When Ba2SiSSe3 (space group P21/m) is calculated with HSE, the m$_{e}$* is 0.80 m0.